Computed values

TiN(100) (clean surface), reaction C2F3O2* + H2 → CF3COOH + H* at a full inhibitor layer of CF3COOH (bound by CF3COOH → C2O2F3* + ½ H2; 5.6 per nm²), 1.78 nm² cell, gas at 10 Pa
functional: transition-state theory on r2SCAN+rVV10
remark: this method missed its lab check on layers' densities and losses; a higher saddle may lie on the way; the loss may only thin the layer
log10 of the net rate per site in s⁻¹, ignoring competing reactions (150 °C): -27.6
log10 of the net rate per site in s⁻¹, ignoring competing reactions (250 °C): -20.6
log10 of the net rate per site in s⁻¹, ignoring competing reactions (350 °C): -15.9
log10 of the net rate per site in s⁻¹, ignoring competing reactions (450 °C): -12.6

amorphous MoO3 with 4.1 OH per nm² (a model of molybdenum's native oxide), reaction Hf(MeCp)2Me2 → C14H19Hf* + H* (by C-H scission; Hf(MeCp)2Me2 = dimethylbis(methylcyclopentadienyl)hafnium), 1.46 nm² cell
functional: optB88-vdW//r2SCAN+rVV10
remark: r2SCAN+rVV10 missed its lab check on barriers; a higher saddle may lie on the way; an unconfirmed saddle; one patch of a glass that a learned potential made
activation barrier (from the adsorbed state): 1.70 eV
transition-state energy (relative to the separated reactants): 0.55 eV

amorphous SiO₂ with 4.1×10¹⁴ OH/cm², tricarbonyl(trimethylenemethane)ruthenium adsorbed on a full inhibitor layer of phenylphosphonic acid (bound by PhPO3H2 + OH* → PC6H6O3* + H2O; 3.4 per nm²), 1.45 nm² cell
functional: transition-state theory on optB88-vdW//r2SCAN+rVV10
remark: not checked against measurements; one patch of a glass that a learned potential made; the slab has a lower form; with estimated vibrations
Arrhenius activation energy of molecular desorption (250 °C): 0.63 eV
log10 of the rate constant of molecular desorption in s⁻¹ (150 °C): 10.0
log10 of the rate constant of molecular desorption in s⁻¹ (250 °C): 11.5
log10 of the rate constant of molecular desorption in s⁻¹ (350 °C): 12.4

W(110) (clean surface), tris(tert-butoxy)(hydroxy)silane adsorbed on a full inhibitor layer of aniline (bound by aniline → C6H6N* + ½ H2; 2.7 per nm²), less one molecule per cell,, 1.48 nm² cell
functional: transition-state theory on r2SCAN+rVV10
remark: not checked against measurements; with estimated vibrations
Arrhenius activation energy of molecular desorption (250 °C): 1.46 eV
log10 of the prefactor of molecular desorption in s⁻¹ (250 °C): 19.7
log10 of the rate constant of molecular desorption in s⁻¹ (150 °C): 2.2
log10 of the rate constant of molecular desorption in s⁻¹ (250 °C): 5.6
log10 of the rate constant of molecular desorption in s⁻¹ (350 °C): 7.8

Si₀.₅Ge₀.₅(100)-(2×1):H (1 H per dimer atom), reaction Ge-H* + Ru(EtCp)2 → Ge-Ru(EtCp)* + EtCpH (Ru(EtCp)2 = bis(ethylcyclopentadienyl)ruthenium), 1.22 nm² cell
functional: HSE06-D3(BJ)//r2SCAN+rVV10
remark: not checked against measurements; one random arrangement of the alloy
reaction energy (from the separated reactants to the adsorbed products): 0.26 eV
reaction energy (from the separated reactants to the separated products): 1.69 eV
reaction energy (from the separated reactants to the separated products, with the surface annealed): 1.59 eV
desorption energy of the gaseous product: 1.44 eV

Cu2O(100) with 5.6 bridging OH per nm² (a model of copper's native oxide), carrying the product of O-H* + Ru(acac)2(CO)2 → O-Ru(acac)(CO)2* + Hacac, H2 adsorbed, 1.43 nm² cell
functional: transition-state theory on HSE06-D3(BJ)//r2SCAN+rVV10
remark: not checked against measurements; the precursor's own reaction is doubtful; the reference surface relaxed to a lower form
Arrhenius activation energy of molecular desorption (250 °C): 0.85 eV
log10 of the rate constant of molecular desorption in s⁻¹ (150 °C): 5.3
log10 of the rate constant of molecular desorption in s⁻¹ (250 °C): 7.3
log10 of the rate constant of molecular desorption in s⁻¹ (350 °C): 8.6
log10 of the rate constant of molecular desorption in s⁻¹ (450 °C): 9.5

amorphous HfO₂ with 6.7×10¹⁴ OH/cm², H2O adsorbed on a full inhibitor layer of 1,2,4-triazole (bound by triazole + OH* → C2H2N3* + H2O; 4.2 per nm²), 1.19 nm² cell
functional: rev-vdW-DF2//r2SCAN+rVV10
remark: r2SCAN+rVV10 missed its lab check on layers' densities and losses; one patch of a glass that a learned potential made
molecular adsorption energy (negative if bound): -0.83 eV

native oxide of tungsten, modeled as amorphous WO₃ with 4.1 OH per nm², reaction O-H* + Hf(NMe2)4 → O-Hf(NMe2)3* + HNMe2 (Hf(NMe2)4 = tetrakis(dimethylamido)hafnium) at a full inhibitor layer of 3-hexyne (bound by hexyne + H* → C6H11*; 2.7 per nm²), less one molecule per cell,, 1.46 nm² cell, gas at 10 Pa
functional: transition-state theory on optB88-vdW//r2SCAN+rVV10
remark: not checked against measurements; one patch of a glass that a learned potential made; other bonds change too; with estimated vibrations
Arrhenius activation energy of desorption of the gaseous product (250 °C): 0.58 eV
log10 of the rate constant of desorption of the gaseous product in s⁻¹ (250 °C): 11.5

wurtzite CoO(0001) with 5.7 bridging OH per nm² (a model of cobalt's native oxide), reaction [C4H9O3P]H* + HfCl4 → [C4H9O3P]HfCl3* + HCl at a full inhibitor layer of butylphosphonic acid (bound by BuPO3H2 → PC4H10O3* + H*; 2.8 per nm²), 1.40 nm² cell
functional: HSE06-D3(BJ)//r2SCAN+rVV10
remark: not checked against measurements; a chelated product may be lower
reaction energy (from the separated reactants to the adsorbed products): -1.75 eV
reaction energy (from the separated reactants to the separated products): -1.26 eV

Rh(111) (clean surface), tetrakis(dimethylamido)hafnium adsorbed on a full inhibitor layer of aniline (bound by aniline → C6H6N* + ½ H2; 3.0 per nm²), 0.99 nm² cell, gas at 10 Pa
functional: transition-state theory on optB88-vdW//r2SCAN+rVV10
remark: not checked against measurements; its electronic state is in doubt; r2SCAN+rVV10's magnetism here may be an artefact; with estimated vibrations
log10 of the equilibrium fractional coverage by the intact molecule, ignoring reactions (250 °C): -3.3

amorphous InGaZnO₄ with 6.9×10¹⁴ OH/cm², reaction Mo(PhEt)2 → Mo(PhEt)* + PhEt (Mo(PhEt)2 = bis(ethylbenzene)molybdenum), 1.16 nm² cell, gas at 10 Pa
functional: transition-state theory on HSE06-D3(BJ)//r2SCAN+rVV10
remark: r2SCAN+rVV10 missed its lab check on sticking probabilities; a lower path may exist; crowded by its periodic images; one patch of a glass that a learned potential made; the slab has a lower form
log10 of the reverse rate constant in s⁻¹ (250 °C): 1.5
log10 of the reaction probability per collision (250 °C): -10.6

disordered RuO2 layer on Ru(0001), with 3.8 OH per nm² (a model of ruthenium's native oxide), reaction [C5H7O2]* + Ru(EtCp)2 → EtCp* + [C5H7O2]Ru(EtCp)* (Ru(EtCp)2 = bis(ethylcyclopentadienyl)ruthenium) at a full inhibitor layer of acetylacetone (enol) (bound by Hacac + OH* → C5H7O2* + H2O; 2.5 per nm²), less one molecule per cell,, 1.57 nm² cell
functional: rev-vdW-DF2//r2SCAN+rVV10
remark: not checked against measurements; from a constrained structure, not a true saddle; its electronic state is in doubt; one patch of a glass that a learned potential made
transition-state energy (relative to the separated reactants): 2.67 eV
activation barrier (from the adsorbed state): 3.78 eV

hydroxylated monoclinic ZrO2(-111), with 4.5 bridging OH per nm², reaction O-H* + Ru(C6H6)(chd) → O-Ru(chd)(C6H6·H)* (Ru(C6H6)(chd) = (benzene)(1,3-cyclohexadiene)ruthenium), 1.33 nm² cell
functional: r2SCAN+rVV10
H-C distance at the transition state (a bond that the reaction forms): 1.41 Å
Ru-O distance at the transition state (a bond that the reaction forms): 2.14 Å
O-H distance at the transition state (a bond that the reaction breaks): 1.33 Å
lower bound on the transition state's imaginary frequency: 1271 cm-1

Mo(110) (clean surface), reaction CoCp(CO)2 → Co(C5H5)(CO)* + CO* (CoCp(CO)2 = dicarbonyl(cyclopentadienyl)cobalt), 1.12 nm² cell
functional: rev-vdW-DF2//r2SCAN+rVV10
remark: r2SCAN+rVV10 missed its lab check on barriers; a structure isn't fully relaxed; the adsorbed molecule has a nearly broken bond
activation barrier (from the adsorbed state): 0.51 eV

silicon (100)-(2×1) surface in which every dimer carries one NH₂ group and one hydrogen atom (NH₂ always on the same side of the row), reaction [C4H9S]* + HfCl4 → Cl* + [C4H9S]HfCl3 at a full inhibitor layer of butanethiol (bound by BuSH + NH2* → C4H9S* + NH3; 3.4 per nm²), 1.18 nm² cell
functional: HSE06-D3(BJ)//r2SCAN+rVV10
remark: not checked against measurements
reaction energy (from the separated reactants to the adsorbed products): -0.28 eV

Cu(111) (clean surface), reaction Ru(chd)(CO)3 → Ru(CO)3* + chd* (Ru(chd)(CO)3 = tricarbonyl(1,3-cyclohexadiene)ruthenium) at a full inhibitor layer of butanethiol (bound by BuSH → C4H9S* + ½ H2; 6.1 per nm²), 1.48 nm² cell
functional: r2SCAN+rVV10
remark: not checked against measurements; a surface atom is drawn up, over an unknown barrier; its electronic state is in doubt; the top may be a constrained point on the way into the layer
transition-state energy (relative to the separated reactants): 3.54 eV
shift of the transition-state energy by the inhibitor (inhibited less uninhibited surface, each at its best site): 4.62 eV

Ru(0001) (clean surface), dicobalt hexacarbonyl tert-butylacetylene adsorbed on a full inhibitor layer of aniline (bound by aniline → C6H6N* + ½ H2; 1.9 per nm²), 1.57 nm² cell, gas at 10 Pa
functional: transition-state theory on rev-vdW-DF2//r2SCAN+rVV10
remark: not checked against measurements; with estimated vibrations
log10 of the equilibrium fractional coverage by the intact molecule, ignoring reactions (250 °C): -6.7

amorphous Si3N4 with 4.3 NH2 and 4.3 NH per nm², tricarbonyl(trimethylenemethane)ruthenium adsorbed on a full inhibitor layer of phenol (bound by phenol → C6H5O* + H*; 1.7 per nm²), less one molecule per cell,, 1.16 nm² cell
functional: transition-state theory on ωB97M-V//r2SCAN+rVV10
remark: not checked against measurements; one patch of a glass that a learned potential made; the slab has a lower form; with estimated vibrations
Arrhenius activation energy of molecular desorption (250 °C): 0.70 eV
log10 of the rate constant of molecular desorption in s⁻¹ (150 °C): 9.1
log10 of the rate constant of molecular desorption in s⁻¹ (250 °C): 10.8
log10 of the rate constant of molecular desorption in s⁻¹ (350 °C): 11.8

amorphous Al2O3 with 7.2 OH per nm², reaction [C6H6N]* + WOCl4 → Cl* + [C6H6N]WOCl3 at a full inhibitor layer of aniline (bound by aniline + OH* → C6H6N* + H2O; 4.5 per nm²), 1.11 nm² cell
functional: rev-vdW-DF2//r2SCAN+rVV10
remark: not checked against measurements; one patch of a glass that a learned potential made; the slab has a lower form
reaction energy (from the separated reactants to the separated products): -0.21 eV

hydroxylated rutile SnO₂(110) with terminal and bridging OH at 4.7 and 4.7 per nm² respectively, MoCl5 adsorbed, 1.29 nm² cell, gas at 10 Pa
functional: transition-state theory on r2SCAN+rVV10
remark: not checked against measurements; includes a surface proton's move; sensitive to the slab's thickness
log10 of the equilibrium fractional coverage by the intact molecule, ignoring reactions (250 °C): 0.0

bare cubic TaN(100), distorted, inhibitor layer of acetic acid (bound by AcOH → C2H3O2* + ½ H2), 1.54 nm² cell
functional: optB88-vdW//r2SCAN+rVV10
remark: r2SCAN+rVV10 missed its lab check on layers' densities and losses; its electronic state is in doubt; r2SCAN+rVV10's magnetism here may be an artefact
saturation coverage (until sites run out or further molecules gain over 1.3 eV less than the first): 5.2 molecules per nm²